Computed values

1. Hf3VC4 in Pm-3m: r2SCAN crystallographic density Dx 11.27 g/cm³, mean nearest-neighbour distance 2.269 Å, a 4.539 Å, average distance d_avg from Hf to the 6 nearest atoms 2.269 Å, average distance d_avg from V to the 6 nearest atoms 2.269 Å
2. Ga4PAsSb2 in P3m1, no. 156: r2SCAN crystallographic density Dx 5.197 g/cm³, mean nearest-neighbour distance 2.493 Å, a 4.128 Å, c-axis lattice parameter 13.60 Å, Ga-site bond length averaged over the 4 nearest neighbours 2.538 Å
3. Hg2As3P in Pc, no. 7: r2SCAN crystallographic density Dx 6.877 g/cm³, mean nearest-neighbour distance 2.427 Å, a 5.457 Å, b 10.24 Å, c-axis lattice parameter 7.863 Å, angle β between the conventional lattice vectors a and c 133.8 deg
4. CsRbNa2Cd2O4 in Cm, no. 8: r2SCAN crystallographic density Dx 4.836 g/cm³, mean nearest-neighbour distance 2.315 Å, a 12.18 Å, b 3.897 Å, c-axis lattice parameter 8.135 Å, angle β between the conventional lattice vectors a and c 100.3 deg
5. Cd4S3O in P-43m, no. 215: r2SCAN crystallographic density Dx 5.090 g/cm³, mean nearest-neighbour distance 2.358 Å, a 5.680 Å, average distance d_avg from S to the 4 nearest atoms 2.537 Å, average distance d_avg from O to the 4 nearest atoms 2.250 Å
6. La3Y3Zn3Mg2Al in Imm2, no. 44: r2SCAN crystallographic density Dx 5.009 g/cm³, mean nearest-neighbour distance 3.193 Å, a 5.284 Å, b 15.96 Å, c-axis lattice parameter 7.508 Å, Mg-site bond length averaged over the 8 nearest neighbours 3.283 Å
7. Au4In7Pd in P-43m, no. 215: r2SCAN crystallographic density Dx 10.28 g/cm³, mean nearest-neighbour distance 2.811 Å, a 6.498 Å, average distance d_avg from In to the 4 nearest atoms 2.815 Å, average distance d_avg from Pd to the 4 nearest atoms 2.807 Å
8. CdZnAl4O8 in R3m, no. 160: r2SCAN crystallographic density Dx 4.874 g/cm³, mean nearest-neighbour distance 1.882 Å, a 5.792 Å, c-axis lattice parameter 14.55 Å, average distance from the Al site to the atoms in its nearest-neighbour shell 1.926 Å
9. Hg2Zn3S3Se2 in R3m, no. 160: r2SCAN crystallographic density Dx 6.082 g/cm³, mean nearest-neighbour distance 2.409 Å, a 4.007 Å, c-axis lattice parameter 50.17 Å, Hg-site bond length averaged over the 4 nearest neighbours 2.580 Å
10. SrAgZn2Ga in Imm2, no. 44: r2SCAN crystallographic density Dx 6.260 g/cm³, mean nearest-neighbour distance 2.722 Å, a 4.528 Å, b 4.581 Å, c-axis lattice parameter 10.13 Å, Ag-site bond length averaged over the 4 nearest neighbours 2.608 Å
11. Ga2AlPSb2 in Imm2, no. 44: r2SCAN crystallographic density Dx 4.710 g/cm³, mean nearest-neighbour distance 2.532 Å, a 4.183 Å, b 4.192 Å, c-axis lattice parameter 17.73 Å, Sb-site bond length averaged over the 4 nearest neighbours 2.623 Å
12. cubic BaTiO3 in Pm-3m: HSE06 crystallographic density Dx 6.156 g/cm³, mean nearest-neighbour distance 2.153 Å, a 3.977 Å, Ti-site bond length averaged over the 6 nearest neighbours 1.988 Å; vs lab value: density = 6 g/cm³ (cubic perovskite, approximate), a = 4.01 Å (cubic perovskite, just above 120 C)
13. BaIn2P2 in P6_3/mmc, no. 194: r2SCAN crystallographic density Dx 5.065 g/cm³, mean nearest-neighbour distance 2.770 Å, a 4.197 Å, c-axis lattice parameter 18.43 Å, Ba-site bond length averaged over the 6 nearest neighbours 3.220 Å
14. ditantalum boride in R3m, no. 160: r2SCAN crystallographic density Dx 14.71 g/cm³, mean nearest-neighbour distance 2.380 Å, a 3.014 Å, c-axis lattice parameter 32.09 Å, average distance from the Ta site to the atoms in its nearest-neighbour shell 2.809 Å; vs lab value: Ta2B (I4/mcm): density = 15.24 g/cm³ (X-ray density)
15. chalcopyrite zinc tin arsenide: r2SCAN crystallographic density Dx 5.481 g/cm³, mean nearest-neighbour distance 2.505 Å, a 5.864 Å, c-axis lattice parameter 11.77 Å, average distance d_avg from Zn to the 4 nearest atoms 2.466 Å; vs lab value: density = 5.53 g/cm³ (298 K, pycnometry), a = 5.852, c = 11.705 Å (tetragonal)
16. SrIn2Ag3 in P6/mmm, no. 191: r2SCAN crystallographic density Dx 7.555 g/cm³, mean nearest-neighbour distance 2.960 Å, a 5.959 Å, c-axis lattice parameter 4.581 Å, In-site bond length averaged over the 6 nearest neighbours 2.864 Å